Calculated properties

KBe2H5 (space group C2) / DFT-r2SCAN / formation energy relative to the convex hull 0.0 meV per atom / E_coh 2.76 eV per atom / crystal density 1.18 g cm⁻³